{"compound": "O3/TiN(100), clean surface", "system": "associative (non-dissociative) adsorption at 0.86 nm⁻²", "method": "r2SCAN+rVV10", "remark": "at best metastable, as a reacted form is lower in r2SCAN+rVV10", "shortest bond from adsorbate O to surface Ti [Å]": 1.88, "largest change in O-O bond length on adsorption [Å]": 0.172}